crystal & space group & theory & result \\
\hline
orthorhombic K₃LiPb₂Sn₂ & No. 63 & r2SCAN & energy above hull (E_hull) 10 meV per atom; crystal binding energy relative to isolated atoms 2.40 eV per atom; D_calc 4.50 g/cm³; ΔH_f (incl. SOC) -0.374 eV per atom \\
triclinic AgMn(IO₃)₄ & No. 2 & r²SCAN+rVV10 & principal EFG component V_zz at the Ag site 5.59 ×10²¹ V/m²; silver electric field gradient (EFG) asymmetry parameter 0.86; principal EFG component V_zz at the Mn site -3.94 ×10²¹ V/m²; manganese electric field gradient (EFG) asymmetry parameter 0.07; modulus of the manganese nuclear quadrupole coupling e²Qq/h 31.4 MHz; highest-frequency Mn NQR line 9.41 MHz \\
tetragonal Dy₅Au₂Bi & No. 140 & r2SCAN & ħω_p 2.24 eV; √⟨v_F²⟩ 2.50 ×10⁵ m/s; ρλ 26.4 ×10⁻¹⁶ Ω m²; minimum plasma energy ħω_p 2.06 eV; ω_p,max 2.55 eV; ρλ product along the best axis 22.1 ×10⁻¹⁶ Ω m² \\
Ca2MgCr2O8·2H2O & P-1 & r²SCAN+U & electron band mass 8.30 m0 \\